Computed values

Q: What does r2SCAN give for Sb substituting for Si (next to 4 Pd and 4 Pt) in Pt2Pd2GeSi (Cm) (1 in 6) (remark: doubtful: it includes the strain energy of another functional's geometry)?
A: The substitution energy is 1.6 eV.

Task: estimate the MACE-MPA-0+D3(BJ) (machine-learned potential) result for a sheet of PdPtCl4 (Pc) (2 layers).
Answer: cleavage energy 0.5 J/m²

Q: What does SCAN give for the point defect Li_i[0] in hexagonal Ge3Si3N8 (P-6) (28-atom cell, from the pure elements) (remark: doubtful: it includes the strain energy of another functional's geometry)?
A: The formation energy is 1.4 eV.

Q: What does HSE06@PBE give for monoclinic GaAlS3(001) surface (C2/m) (20.3 Å film)?
A: The calculated band gap is 2.6 eV.

Task: estimate the Tersoff (force field) result for alpha-cristobalite SiO2(100) surface (P41212) (5.0 Å film).
Answer: surface energy 2.4 J/m²
In the lab, SiO2 (phase not stated) shows a mean surface energy of 0.287 J/m² (surface free energy in vacuo).

Task: estimate the MACE-MPA-0 (machine-learned potential) result for a neutral In-on-Ga antisite (site 2 of 3) in InGa3Al2P6 (P3m1) (36-atom cell, from the pure elements).
Answer: formation energy 0.5 eV

Task: estimate the r2SCAN result for loellingite FeAs2(100) surface (5.2 Å film).
Answer: work function 5.2 eV

Q: What does LDA give for a sheet of β-GaS (P63/mmc) (2 layers)?
A: The electron affinity is 3.9 eV.

Q: What does LDA give for Ga2BP3 (Cc)?
A: The formation energy is -0.3 eV per atom.

Task: estimate the PBEsol result for the point defect Ta_Nb in hexagonal NbMoB4 (P6/mmm) (1 in 4).
Answer: substitution energy 0.2 eV

Task: estimate the WC result for cubic Cd4Se3S (Pm-3m) (remark: doubtful: it includes the strain energy of another functional's geometry).
Answer: energy of mixing from CdS and CdSe in the Fm-3m structure 11.64 meV/atom

Task: estimate the PBE result for a (110) slab of TiNbRu2 (about 9 Å thick, with Ir for the outermost Ru).
Answer: work function 4.4 eV